HSE06 on r2SCAN geometries gives a Zn atom (bonded to 5 O; 2.33 Å from the defect) at interstitial H (charge +1; as a hydroxyl; nearest metals Zn at 2.3 Å, In at 2.6 Å, Ga at 2.6 Å, Zn at 2.7 Å and In at 3.0 Å) in amorphous InGaZnO4 (cooled at 270 K/ps) (remark: such values missed their lab check; a learned potential made the glass) a ⁶⁷Zn NMR quadrupolar coupling parameter C_Q of 17.4 MHz.